Task: estimate the r2SCAN molecular dynamics result for a primary knock-on boron atom in boron nitride (hexagonal BN structure, bonded to 3 N, 192-atom cell at 0 K, at r2SCAN+rVV10's lattice, kicked about 3° off [10-10], 59° from pointing at a bonded neighbour, on a line that passes 0.1 Å from the N atom 2.9 Å ahead, one trajectory after a recoil of 67.5 eV).
Answer: time of maximum E_pot 21.6 fs, displacement of the primary knock-on atom from its lattice site at maximum potential energy 2.00 Å, closest approach between any two boron atoms in the cell 1.32 Å, shortest B-N interatomic distance in the supercell during the trajectory 0.80 Å and closest approach between any two nitrogen atoms in the cell 1.42 Å